Task: estimate the PET-OMat-S (machine-learned potential) result for B₃N₂P (space group C2/m) (remark: doubtful: it includes the strain energy of another functional's geometry).
Answer: enthalpy of formation -0.5 eV atom⁻¹